DD-r2SCANH gives triclinic Cs₂Bi₂O₅ (space group P1) a calculated band gap of 2.98 eV.

r2SCAN+D3(BJ) gives a neutral Se vacancy (site 1 of 3) in PdNb2Se6 (space group C2/m) (45-atom cell) a density of states within about 0.4 eV of the Fermi level of 0.263 states/eV per atom.

SCAN predicts that monoclinic YLuS₂Te (space group C2) (remark: doubtful: it includes the strain energy of another functional's geometry) has an energy of mixing from Lu2S2Te and Y2S2Te in the Immm structure of 3.159 meV/atom.

DFT-HSE06 gives neutral antisite Sb on the In sublattice in monoclinic InGa₂P₂Sb (space group Cm) (relative to the pure elements, supercell of 36 atoms) (remark: doubtful: it includes the strain energy of another functional's geometry) a formation energy of 2.27 eV.